Simulation summary

When monoclinic Na₃Co₂O₅ (#12) is calculated with DFT-HSE06, the bandgap calculated with the HSE06 hybrid functional is 2.44 eV.